Computed values

TiCu₅ (F-43m), neutral Ti vacancy, 24 atoms/cell / DFT-r2SCAN (remark: doubtful: the average over energy may be far from the value at the Fermi level itself, and can even change the other way) / density of electronic states g(E) within roughly 0.4 eV on either side of the Fermi level: 0.558 states/eV per atom
SnW₃Se₈ (P-3m1) / rSCAN / density of electronic states g(E) within roughly 0.4 eV on either side of the Fermi level: 0.518 states/eV per atom
La₃Rh₂In₃ (P-1) / vdW-DF2 / density of electronic states g(E) within roughly 0.4 eV on either side of the Fermi level: 0.613 states/eV per atom
SrPtIn₄ (P2₁/m), neutral In self-interstitial, 24 atoms/cell / DFT-r2SCAN / density of electronic states g(E) within roughly 0.4 eV on either side of the Fermi level: 0.285 states/eV per atom